Calculated properties

With r2SCAN, we obtain for ScTa3N6 (R-3) a formation energy of -1.40 eV/atom.
Calculations on LuAlO3 (R3c) with G0W0 with spin-orbit coupling yield a calculated band gap of 7.89 eV.
With r2SCAN, we obtain for CoNiBeSi2 (P3m1) a magnetic moment of 0.00 μB/atom.
Calculations on Cu2ZnGeTe4 (Pmm2) (temperature: 600) with a constant relaxation time in r²SCAN with spin-orbit coupling yield a Seebeck coefficient without doping at 600 K of -21 μV/K.
With rev-vdW-DF2, we obtain for KNaBaH4 (I4mm) a density of 2.70 g/cm³ and an energy above competing phases of 17 meV/atom.
Calculations on Re2AlSi2 (I4/mmm) with PBEsol with the coupling to phonons yield a Sommerfeld coefficient γ of 9.97 mJ/(mol K²).
With r²SCAN, quasi-harmonic to first order, we obtain for Nb2BN (Cmcm) a mean linear thermal expansion at 300 K by r2SCAN of 6.0 10⁻⁶/K, a mean linear thermal expansion from 300 to 1000 K by r2SCAN of 7.2 10⁻⁶/K and a mean Grüneisen parameter at 300 K by r2SCAN of 1.84.
With r2SCAN, we obtain for Pb2GaNbO6 (R3) a density-of-states mass of the electrons of 0.78 mₑ, an electron mass in the lightest direction of 0.69 mₑ, an electron mass in the heaviest direction of 1.29 mₑ, an electrons' distance to the next band at their edge of 0.75 eV, a density-of-states mass of the holes of 1.64 mₑ and a hole mass in the lightest direction of 0.66 mₑ.